Task: estimate the DFT-PBE result for Bi2CdS4 [No. 227].
Answer: calculated direct gap Eg^dir 1.52 eV

Q: What does HSE06+D3 give for Zn2SeIBr [No. 21]?
A: The calculated direct gap Eg^dir is 3.33 eV, the crystallographic density Dx is 4.95 g/cm³ and the E_hull (compound itself excluded from the hull) is 8 meV atom⁻¹.

Q: What does hybrid DFT (HSE06) give for Na2TiO3 [P-1]?
A: The calculated direct gap Eg^dir is 5.07 eV and the crystallographic density Dx is 3.59 g/cm³.
Experiment gives Na2TiO3 (phase not stated) a density of 3.19 g/cm³.

Task: estimate the hybrid DFT (HSE06) result for Cd3Ti4S8Cl6 [P-3].
Answer: calculated direct gap Eg^dir 0.69 eV